VW3CN3 [Pmm2] by DFT-r2SCAN -> D(E) averaged from about 0.2 eV below to about 0.2 eV above E_F 0.413 states/eV per atom
ZnPdPtSc [I4̄m2] by DFT-PBEsol -> D(E) averaged from about 0.2 eV below to about 0.2 eV above E_F 0.337 states/eV per atom, mean carrier speed at the Fermi energy 6.252 10⁵ m/s, G_VRH 58.21 GPa, E_Hill 155.8 GPa, second-order elastic constant C11 201.0 GPa, second-order elastic constant C12 132.3 GPa